## C22H20Mn2N4O12P2 (P-1)
r2SCAN+rVV10 results
mean spins with what they induce (Mn): 5 μB

## GdLi3At6 (C2)
r2SCAN+rVV10 results
mean spins with what they induce (Gd): 7 μB

## cuprous chromite (CuCrO2) (C2/m)
r2SCAN+U results
mean spins with what they induce (Cr): 3 μB

## GaPt6Mo (P4/mmm)
r2SCAN results
mean spins with what they induce (Mo): 1.2 μB

## PtVZr2 (P4/mmm)
r2SCAN results
mean spins with what they induce (V): 1.71 μB

## Pt3Eu2Si5 (Ibam)
r2SCAN+U results
mean spins with what they induce (Eu): 6.99 μB

## IrLi6KO6 (R-3m)
r2SCAN results
mean spins with what they induce (Ir): 2 μB

## C14H14MnN10 (P-1)
r2SCAN results
mean spins with what they induce (Mn): 4.95 μB

## RuMgCa4 (C2/c)
r2SCAN results
mean spins with what they induce (Ru): 0.75 μB

## Pa2MnZnO8 (C2)
r2SCAN results
mean spins with what they induce (Mn): 2.99 μB

## FeMg2SbO6 (P2_1/m)
r2SCAN results
mean spins with what they induce (Fe): 4.87 μB

## CrPO4·H2O (C2/c)
r2SCAN+U results
mean spins with what they induce (Cr): 3 μB

## FeYF6 (R-3)
r2SCAN+U results
mean spins with what they induce (Fe): 5 μB

## CrFeO4F (C2/c)
r2SCAN results
mean spins with what they induce (Fe): 4.87 μB

## CrN2H6F3 (C2/m)
r2SCAN+U+rVV10 results
mean spins with what they induce (Cr): 3 μB

## HfTiMoO6 (P42nm)
r2SCAN+U results
mean spins with what they induce (Mo): 2 μB

## MoInSr2O6 (I4/mmm)
r2SCAN+U results
mean spins with what they induce (Mo): 1 μB

## Lu3GdS6 (P2_1/m)
r2SCAN results
mean spins with what they induce (Gd): 7 μB

## RbTl2MoBr6 (P21/c)
r2SCAN+U+rVV10 results
mean spins with what they induce (Mo): 3 μB

## AuK2Cl4 (P4/mmm)
r2SCAN+rVV10 results
mean spins with what they induce (Au): 1 μB

## WCdLiF8 (I-4)
r2SCAN+U results
mean spins with what they induce (W): 1 μB

## VSbS3 (Pnma)
r2SCAN+rVV10 results
mean spins with what they induce (V): 2 μB

## HgEuNaSb (F-43m)
r2SCAN+U results
mean spins with what they induce (Eu): 6.98 μB

## MnCu5Br12 (C2/m)
r2SCAN+U+rVV10 results
mean spins with what they induce (Mn): 5 μB

## TaPdF6 (I4/mmm)
r2SCAN results
mean spins with what they induce (Pd): 1 μB

## HfMn4In (F-43m)
r2SCAN results
mean spins with what they induce (Mn): 2.99 μB

## NiInCr4S8 (F-43m)
r2SCAN results
mean spins with what they induce (Ni): 1.03 μB
mean spins with what they induce (Cr): 2.95 μB

## CuMn2Zr3 (P4/mmm)
r2SCAN results
mean spins with what they induce (Mn): 2.34 μB

## MoV2S6 (C2/m)
r2SCAN results
mean spins with what they induce (V): 0.43 μB

## CoSr2O2Cl2 (I4/mmm)
r2SCAN results
mean spins with what they induce (Co): 2.84 μB

## CaFeSiO5 (C2/c)
r2SCAN+U results
mean spins with what they induce (Fe): 4 μB

## lithium hexafluororhodate(IV) (Li2RhF6) (P4_2/mnm)
r2SCAN results
mean spins with what they induce (Rh): 1 μB